Calculated properties

[hybrid DFT (HSE06)] rhombohedral ZnTiMoO₆ (zinc titanium molybdenum oxide) (space group R3): electronic dielectric constant = 4.51, lowest optical phonon frequency at Γ = 148 cm-1, highest Γ-point phonon frequency including LO–TO splitting = 908 cm-1
[r2SCANh] monoclinic ScMg₃Al₅C₆ (scandium magnesium aluminum carbide) (space group Cm): electronic dielectric constant = 8.14, lowest optical phonon frequency at Γ = 146 cm-1, highest Γ-point phonon frequency including LO–TO splitting = 819 cm-1
[DFT (r2SCAN)] La2MgO4 (space group Pbam): electronic dielectric constant = 4.32, lowest optical phonon frequency at Γ = -70 cm-1, highest Γ-point phonon frequency including LO–TO splitting = 620 cm-1
[DFT (r2SCAN)] AcAl2N3 (space group Cmc21): electronic dielectric constant = 5.68, lowest optical phonon frequency at Γ = 80 cm-1, highest Γ-point phonon frequency including LO–TO splitting = 823 cm-1, mean wavenumber of the polar vibrational modes = 141 cm-1
[DFT (r2SCAN)] tetragonal AlBN₂ (space group I4̄2d): electronic dielectric constant = 4.51, lowest optical phonon frequency at Γ = 420 cm-1, highest Γ-point phonon frequency including LO–TO splitting = 1094 cm-1, mean wavenumber of the polar vibrational modes = 662 cm-1
[HSE06, on the structure from r2SCAN+U] AlCrV2O8 (space group P-1): electronic dielectric constant = 4.98
[r2SCANh] KBi(IO3)3(OH) (space group P-1): electronic dielectric constant = 3.71, lowest optical phonon frequency at Γ = 51 cm-1, highest Γ-point phonon frequency including LO–TO splitting = 3818 cm-1
[HSEsol] tetragonal ZnGaAlSiAs₄ (space group I4̄): electronic dielectric constant = 9.83, lowest optical phonon frequency at Γ = 84 cm-1, highest Γ-point phonon frequency including LO–TO splitting = 415 cm-1
[HSE06+D3] As2Se2S (space group R-3m): electronic dielectric constant = 25.24, lowest optical phonon frequency at Γ = 58 cm-1, highest Γ-point phonon frequency including LO–TO splitting = 305 cm-1
[r2SCAN+U] orthorhombic TaVO₅ (tantalum vanadium oxide) (space group Pnma): electronic dielectric constant = 4.38
[PBE0] trigonal Sr₂SF₂ (space group P3̄m1): electronic dielectric constant = 2.95, lowest optical phonon frequency at Γ = 102 cm-1, highest Γ-point phonon frequency including LO–TO splitting = 361 cm-1
[r2SCANh] monoclinic Cs₂Au₂CdP₂ (cesium gold cadmium phosphide) (space group C2/m): electronic dielectric constant = 4.74, lowest optical phonon frequency at Γ = 45 cm-1, highest Γ-point phonon frequency including LO–TO splitting = 364 cm-1
[PBEsol+U] monoclinic Cs₂MnZrTa₂O₆F₆ (space group C2/m): electronic dielectric constant = 3.38, minimum optical vibrational frequency = -58 cm-1, highest Γ-point phonon frequency including LO–TO splitting = 906 cm-1, largest principal component of the Born dynamical charge on zirconium = 8.22 e, greatest of the three principal refractive indices = 1.94
[DFT (r2SCAN)] triclinic ordered Sr₂Ge₀.₅Si₀.₅B₂O₇ (space group P1): electronic dielectric constant = 2.92, lowest optical phonon frequency at Γ = 92 cm-1, highest Γ-point phonon frequency including LO–TO splitting = 1474 cm-1
[DFT (r2SCAN)] tetragonal GaZr₂NbO₈ (gallium zirconium niobium oxide) (space group I4̄2m): electronic dielectric constant = 5.40, lowest optical phonon frequency at Γ = 112 cm-1, highest Γ-point phonon frequency including LO–TO splitting = 758 cm-1, mean wavenumber of the polar vibrational modes = 170 cm-1
[DFT (r2SCAN)] LiAl4O5(OH)3 (space group Cm): electronic dielectric constant = 2.85, lowest optical phonon frequency at Γ = 47 cm-1, highest Γ-point phonon frequency including LO–TO splitting = 2775 cm-1, mean wavenumber of the polar vibrational modes = 414 cm-1